According to RPBE, W at the Σ9 (221)[1-10] symmetric tilt grain boundary in bcc Mo (1.12 solute atoms per nm²) (remark: the same calculation in r2SCAN missed its lab check; the solute's site lies off the boundary plane) has an impurity segregation energy at its preferred segregation site, relative to its preferred site in bulk molybdenum (negative if bound) of 0.00 eV.